DFT results

| formula | case | theory | remark | initial-state Zn 1s binding-energy shift (relative to its element's mean in the defect-free film) [eV] | initial-state Zn 1s binding-energy shift (relative to the same atom without the defect) [eV] |
|---|---|---|---|---|---|
| amorphous InGaZnO4 | Zn atom (bonded to 4 O; 2.16 Å from the defect) at an O vacancy holding two H (charge 0; as two H on metals; the missing O was bonded to 1 In, 1 Ga and 1 Zn; nearest metals Ga at 1.8 Å, Zn at 2.2 Å, In at 2.3 Å, Zn at 2.8 Å and Ga at 3.6 Å) | r²SCAN | not checked against measurements; a learned potential made the glass; includes a lasting rearrangement of the glass; with the core hole its sign may differ | 0.24 | 0.45 |